With r2SCAN+rVV10, we obtain for AgCuScSe3 in Cmcm, No. 63 a heat of formation of -0.8 eV atom⁻¹.

With r2SCAN+rVV10, we obtain for TlCoPaSe3 in Cmcm, No. 63 a heat of formation of -1.0 eV atom⁻¹.

With r2SCAN+rVV10, we obtain for Pm6CoBr10 in P-1 a heat of formation of -1.8 eV atom⁻¹.

With r2SCAN, we obtain for MgGa2TeO6 in C2/c, No. 15 a heat of formation of -2.0 eV atom⁻¹.